At the rev-vdW-DF2//r²SCAN+rVV10 level, the reaction In(C2H5)2* + F* + Zn(C2H5)2(g) → In(C2H5)3* + ZnF(C2H5)(g) at a top In atom (originally bonded to 6 F) on InF3(01-12) (1.17 nm² cell) (remark: not checked against measurements; a ligand is more a radical than an anion; a state may be metastable; electrons also move or pair; its electronic state is in doubt) shows an energy change on ligand uptake of 1.57 eV.
At the RPBE//r²SCAN+rVV10 level, the reaction Sc(OCH3)* + F* + CH3OH(g) → Sc(OCH3)2* + HF(g) at a top Sc atom (originally bonded to 5 F) on fivefold site of ScF₃(100) (lateral cell area of 1.62 nm²) (remark: not checked against measurements) shows an energy change on ligand uptake of 0.92 eV.
According to RPBE//r²SCAN+rVV10, the reaction Mg* + NMe3(g) → Mg(NMe3)* at a top Mg atom (originally bonded to 5 Cl) on MgCl₂(101̄4) facet (lateral cell area of 1.56 nm²) (remark: not checked against measurements) has an energy change on ligand uptake of -0.35 eV.
According to ωB97M-V//r²SCAN+rVV10, the reaction Zr* + pyridine(g) → Zr(py)* (py = pyridine) at the added Zr atom (originally bonded to 6 F) on (100) surface of β-ZrF₄ with one ZrF₄ unit added (lateral cell area of 1.54 nm²) (remark: not checked against measurements) has an energy change on ligand uptake of -1.71 eV.